Calculated properties

* iron nickel boride (FeNiB$_2$) [Pmn2$_1$], (010) facet, 5.1 Å thick: DFT (PBEsol) WF 4.59 eV
* (001)-oriented C49 TiSi$_2$ surface [Cmcm], 3.6 Å thick: DFT (PBE) WF 4.13 eV; vs experimental value: TiSi2 (Fddd): work function = 3.95 eV
* δ-Ni2Al3 [P-3m1], (10-10) surface, 10.5 Å film: vdW-DF-C09 WF 4.40 eV
* scandium indium nitride (Sc$_2$InN$_3$) [P$\bar{3}$m1], (10$\bar{1}$0) facet, 5.6 Å thick: r2SCAN meta-GGA WF 2.84 eV